First-principles data

r²SCAN predicts that Ca-substituted polar orthorhombic Hf<sub>0.5</sub>Zr<sub>0.5</sub>O<sub>2</sub> with Ca on 3.12% of cation sites and 1.56% of the O sites vacant to compensate it (uniform switching through the tetragonal structure, (001) film, ε<sub>biax</sub> = 0%, one quasirandom Zr<sub>16</sub>Hf<sub>15</sub>CaO<sub>63</sub> cell) (remark: the same calculation in r2SCAN+rVV10 missed its lab check; real films switch at far lower fields) has an intrinsic switching field from the maximum slope of the energy path, forward of 10.4 MV/cm and a backward intrinsic coercive field (maximum-slope estimate from the switching path) of 8.6 MV/cm.
GGA-PBEsol predicts that Yb-substituted polar orthorhombic HfO<sub>2</sub> with Yb on 6.25% of cation sites and 1.56% of the O sites vacant to compensate it (zero external stress, single Hf<sub>30</sub>Yb<sub>2</sub>O<sub>63</sub> SQS cell, concerted ferroelectric switching via tetragonal geometry) (remark: the same calculation in r2SCAN+rVV10 missed its lab check; the tetragonal structure is distorted; real films switch at far lower fields) has an intrinsic switching field from the maximum slope of the energy path, forward of 16.4 MV/cm and a backward intrinsic coercive field (maximum-slope estimate from the switching path) of 13.2 MV/cm.
r²SCAN gives polar orthorhombic (Pca21) ZrO2 with Lu on 6.25% of the cation sites and Ta on 6.25% of the cation sites (stress-free, one quasi-random Zr28Lu2Ta2O64 cell, uniform polarization reversal through the tetragonal structure) (remark: the same calculation in r2SCAN+rVV10 missed its lab check; probably an upper bound; real films switch at far lower fields) an intrinsic switching field from the maximum slope of the energy path, forward of 11.1 MV/cm and a backward intrinsic coercive field (maximum-slope estimate from the switching path) of 9.4 MV/cm.
r²SCAN predicts that polar orthorhombic (Pca21) HfO2 with Mg on 3.12% of the cation sites and compensating vacancies on 1.56% of the O sites ((111) film at +1% biaxial strain, one quasi-random Hf31MgO63 cell, uniform polarization reversal with the polar and spacer layers swapping roles) (remark: the same calculation in r2SCAN+rVV10 missed its lab check; another path to the same state is lower; real films switch at far lower fields) has an intrinsic switching field from the maximum slope of the energy path, forward of 12.4 MV/cm and a backward intrinsic coercive field (maximum-slope estimate from the switching path) of 9.6 MV/cm.